Simulation summary

- CaCuSn3 in Cmmm, (131) surface: RPBE (remark: on (131), N next to Ca, H to Ca and Cu) dissociative adsorption barrier of gas-phase NH3 (RPBE) 1.05 eV, dissociation barrier of adsorbed NH3 (RPBE) 1.71 eV, RPBE energy of the NH3 dissociation transition state relative to the gas-phase molecule and clean surface 1.050 eV